| Formula | Space group | Theory | Result |
|---|---|---|---|
| Sr3O(CO4) | I4/mcm | r2SCAN meta-GGA | field gradient Vzz (C) -0.032 ×10²¹ V/m²; field gradient's asymmetry (C) 0.00 |
| CsThBS4 | P21/m | r²SCAN+rVV10 | field gradient Vzz (Cs) 7.42 ×10²¹ V/m²; field gradient's asymmetry (Cs) 0.27; quadrupole coupling size (Cs) 0.615 MHz; highest NQR line (Cs) 0.131 MHz; field gradient Vzz (Th) -29.7 ×10²¹ V/m²; field gradient's asymmetry (Th) 0.65 |
| Y$_{8}$Sb$_{3}$PTe$_{4}$ | R$\bar{3}$m | r²SCAN+rVV10 | field gradient Vzz (Sb) -1.30 ×10²¹ V/m²; field gradient's asymmetry (Sb) 0.72; quadrupole coupling size (Sb) 17.1 MHz; highest NQR line (Sb) 4.73 MHz; field gradient Vzz (P) 0.53 ×10²¹ V/m²; field gradient's asymmetry (P) 0.00 |
| BaRhAs$_{2}$ | Fmm2 | r2SCAN meta-GGA | field gradient Vzz (Ba) -9.24 ×10²¹ V/m²; field gradient's asymmetry (Ba) 0.07; quadrupole coupling size (Ba) 52.7 MHz; highest NQR line (Ba) 26.4 MHz; field gradient Vzz (Rh) -0.84 ×10²¹ V/m²; field gradient's asymmetry (Rh) 0.48 |
| Nb$_{4}$SiBi$_{2}$ | I4/mcm | r2SCAN meta-GGA | field gradient Vzz (Nb) -4.45 ×10²¹ V/m²; field gradient's asymmetry (Nb) 0.99; quadrupole coupling size (Nb) 34.4 MHz; highest NQR line (Nb) 5.25 MHz; field gradient Vzz (Si) 3.16 ×10²¹ V/m²; field gradient's asymmetry (Si) 0.00 |
| CdGaBO4 | I-4 | r2SCAN meta-GGA | field gradient Vzz (Cd) 10.9 ×10²¹ V/m²; field gradient's asymmetry (Cd) 0.00; field gradient Vzz (Ga) 3.04 ×10²¹ V/m²; field gradient's asymmetry (Ga) 0.00; quadrupole coupling size (Ga) 12.6 MHz; highest NQR line (Ga) 6.29 MHz |
| Tl$_{3}$InSb$_{2}$Se$_{6}$ | C2/m | r²SCAN+rVV10 | field gradient Vzz (In) 1.10 ×10²¹ V/m²; field gradient's asymmetry (In) 0.62; quadrupole coupling size (In) 20.6 MHz; highest NQR line (In) 3.33 MHz; field gradient Vzz (Sb) 0.31 ×10²¹ V/m²; field gradient's asymmetry (Sb) 0.54 |
| Y$_{2}$RhPt$_{3}$Si$_{4}$ | P$\bar{4}$m2 | r2SCAN meta-GGA | field gradient Vzz (Y) 3.36 ×10²¹ V/m²; field gradient's asymmetry (Y) 0.11; field gradient Vzz (Rh) -5.50 ×10²¹ V/m²; field gradient's asymmetry (Rh) 0.00 |
| RuZn$_{3}$ | Pm$\bar{3}$m | r2SCAN meta-GGA | field gradient Vzz (Ru) 0.00 ×10²¹ V/m²; field gradient Vzz (Zn) 6.36 ×10²¹ V/m²; field gradient's asymmetry (Zn) 0.00; quadrupole coupling size (Zn) 18.8 MHz; highest NQR line (Zn) 5.63 MHz |
| Cr3Si-type Nb$_{3}$Rh | - | r2SCAN meta-GGA | field gradient Vzz (Nb) 9.61 ×10²¹ V/m²; field gradient's asymmetry (Nb) 0.00; quadrupole coupling size (Nb) 74.3 MHz; highest NQR line (Nb) 12.4 MHz; field gradient Vzz (Rh) 0.00 ×10²¹ V/m² |
| ScRh$_{4}$CuAl$_{2}$ | P4/mmm | r2SCAN meta-GGA | field gradient Vzz (Cu) 1.01 ×10²¹ V/m²; field gradient's asymmetry (Cu) 0.00; quadrupole coupling size (Cu) 5.36 MHz; highest NQR line (Cu) 2.68 MHz |
| La6NiOs2Br3 | C2/m | r²SCAN+rVV10 | field gradient Vzz (Ni) -4.08 ×10²¹ V/m²; field gradient's asymmetry (Ni) 0.05; quadrupole coupling size (Ni) 16.0 MHz; highest NQR line (Ni) 8.00 MHz |